First-principles data

HISS predicts that Au8Ag (I4/mmm) (uniaxial ε_[110] = +1%, ε⊥ = 0) has a computed E_gap of 0.00 eV.